Simulation summary

Task: estimate the r2SCAN result for a neutral platinum vacancy defect (Vac(Pt)) (site 3 of 3) in Y2Pt4NiAl3 (P-4m2) (30-atom cell).
Answer: DOS within ~0.4 eV of EF 0.487 states/eV per atom

Q: What does PBEsol give for Au4ZnGe (Fddd)?
A: The a is 6.265 Å, the cell parameter along the b axis is 9.049 Å, the c-axis length is 14.69 Å, the mass density is 14.77 g/cm³, the mean nearest-neighbor separation is 2.669 Å and the shortest interatomic distance d_min is 2.667 Å.

Q: What does HSE06 give for a neutral Nb vacancy in Sr2CaNbO6 (P21/c) (40-atom cell)?
A: The DOS within ~0.4 eV of EF is 0.103 states/eV per atom.

Task: estimate the HSE06+D3 result for an atomically thin sheet of TiSn3S3Se5 (Pm) (1 layer).
Answer: mean nearest-neighbor separation 2.554 Å, thickness excluding van der Waals radii 3.162 Å, a 6.425 Å and cell parameter along the b axis 7.424 Å

Q: What does GAM give for PtSi2 (Pnnm)?
A: The average volume per atom is 15.5 Å³ per atom.

Task: estimate the PBEsol result for GaAlTe3 (Cc).
Answer: softest optical mode frequency at q = 0 (negative if unstable) 36.60 cm^-1

Q: What does MACE-MPA-0 (machine-learned potential) give for Hf3WC4 (C2/m)?
A: The average volume per atom is 11.9 Å³ per atom.

Q: What does HSE06 give for the (100) surface of BaAgCuSb2 (P4/nmm) (4.7 Å film)?
A: The calculated electronic band gap is 0.00 eV.

Task: estimate the r2SCAN result for the (010) surface of Y2PdGa2 (C2/m) (8.6 Å film).
Answer: mean nearest-neighbor separation 2.682 Å, film thickness measured between the outermost atomic centers 6.845 Å and shortest interatomic distance d_min 2.448 Å

Q: What does PBEsol give for Al2PBi (I-42d)?
A: The CBM effective mass is 0.31 m₀.

Q: What does r2SCAN+D3(BJ) give for N substituting for S in ZrS (P4/nmm) (1 in 16)?
A: The DOS within ~0.4 eV of EF is 0.485 states/eV per atom.

Q: What does LDA give for Zn substituting for In in Sc4InC2S (P-6m2) (1 in 4)?
A: The DOS within ~0.4 eV of EF is 0.413 states/eV per atom.

Task: estimate the mBEEF result for WPd7Pt (Imm2) (remark: doubtful: it includes the strain energy of another functional's geometry).
Answer: mixing enthalpy with respect to I4/mmm WPt8 and I4/mmm WPd8 -6.864 meV atom⁻¹

Q: What does HSE06 give for magnesium replacing aluminum (Mg(Al)) (next to 4 P) in Ga3Al2P4Sb (Cm) (1 in 6)?
A: The calculated largest eigenvalue gap in the neighborhood of the Fermi level is 1.162 eV and the calculated E_LUMO − E_HOMO is 0.000 eV.

Task: estimate the sX-LDA result for a (010)-oriented film of strontium metatantalate (about 8 Å thick (on the ordered crystal's own axes), with Sb for the outermost Ta).
Answer: calculated smallest direct gap 3.945 eV

Q: What does r2SCAN give for RbCuFCl2 (I4/mcm)?
A: The DOS within ~0.2 eV of EF is 0.207 states/eV per atom.

Q: What does MS-B86bl give for CaMgGe (001) (Pnma) (16.6 Å film) (remark: doubtful: it includes the strain energy of another functional's geometry)?
A: The surface energy per unit area is 0.83 J/m^2.

Q: What does PBEsol give for a neutral nitrogen vacancy defect (Va(N)) (next to 6 V) in Zr4V2C3N3 (P3m1) (36-atom cell, from the pure elements)?
A: The energy of formation is 0.96 eV.

Q: What does PBEsol give for Ruddlesden–Popper potassium tetrafluoronickelate (001) (13.0 Å film) (remark: not the ground state)?
A: The electron affinity χ is 3.20 eV.

Task: estimate the M06-SX result for beryllium replacing nitrogen (Be(N)) in CN (Pnnm) (1 in 16).
Answer: calculated largest eigenvalue gap in the neighborhood of the Fermi level 2.823 eV, calculated E_LUMO − E_HOMO 1.219 eV, total spin moment per cell 0.993 μB and maximum local spin moment 0.254 μB

Q: What does r2SCAN give for tungsten replacing hafnium (W(Hf)) (site 2 of 2) in Hf4SnAsN2 (P-6m2) (1 in 16)?
A: The a is 3.346 Å, the c-axis length is 13.05 Å, the mean distance between the dopant and its 3 nearest neighbours is 2.238 Å and the relative change in volume per atom is -0.645 %.

Task: estimate the HSE06 result for Ge3Si3N8 (Cc).
Answer: CBM effective mass 0.38 m₀

Task: estimate the PET-MAD-S 1.6 (machine-learned potential) result for W substituting for V (12-fold site) in V5Sb4 (I4/m) (1 in 15).
Answer: substitution energy 0.29 eV

Task: estimate the mTASK result for Ti3Sn (Pm-3m).
Answer: DOS within ~0.4 eV of EF 1.069 states/eV per atom

Task: estimate the r2SCAN result for Pt substituting for Nb in Ba3SrNb2O9 (P-3m1) (1 in 4).
Answer: substitution energy 9.16 eV

Q: What does BEEF-vdW give for indium replacing tin (In(Sn)) in ScCuSnSe2Te (Cmcm) (1 in 6) (remark: doubtful: it includes the strain energy of another functional's geometry)?
A: The substitution energy is -0.16 eV.

Q: What does r2SCAN+rVV10 give for a sheet of CoI3 (C2/m) (3 layers)?
A: The cleaving energy is 0.27 J/m^2.

Task: estimate the r2SCAN result for CsK2NaAu2As2 (Pm).
Answer: CBM effective mass 0.25 m₀

Q: What does r2SCAN give for bismuth replacing strontium (Bi(Sr)) in distrontium stannate (Cmce) (1 in 8)?
A: The a is 5.776 Å, the cell parameter along the b axis is 12.60 Å, the c-axis length is 5.868 Å, the mean distance between the dopant and its 8 nearest neighbours is 2.747 Å and the relative change in volume per atom is 2.576 %.

Q: What does r2SCAN give for a neutral cobalt vacancy defect (Vac(Co)) in Ir2CoPt (R3m) (36-atom cell)?
A: The average nearest-neighbor outward relaxation at the defect site is 0.016 Å and the largest displacement of a host atom is 0.074 Å.

Task: estimate the HSE06 result for Ti2NiAs (100) (P2_1/m) (9.3 Å film).
Answer: work function Φ 4.13 eV

Q: What does PBEsol give for a neutral cobalt vacancy defect (Vac(Co)) (site 2 of 3) in RuCo7Si8 (R3) (32-atom cell)?
A: The DOS within ~0.4 eV of EF is 0.474 states/eV per atom.